Calculated properties

Task: estimate the GGA-PBE result for a nanosheet of WMoTe4 (biaxial in-plane strain ε = -0.8%).
Answer: conduction band minimum below the vacuum level 3.6 eV

Q: What does PBE+D3(BJ) give for ScSbSe2Te2 (P-6m2)?
A: The formation energy is -0.6 eV per atom.

Task: estimate the GFN1-xTB (tight binding) result for Ga2AlPAs2 (Imm2) (under uniaxial strain of +2.4% in the [001] direction).
Answer: strain energy E_s 2.547 meV/atom and uniaxial stress (+ tensile, − compressive) 1.512 GPa

Q: What does optB86b-vdW give for ScInO3 (C2/m) (lattice parameters set to GaInO3 values)?
A: The hole effective mass (harmonic mean over directions) is 2.165 m_e.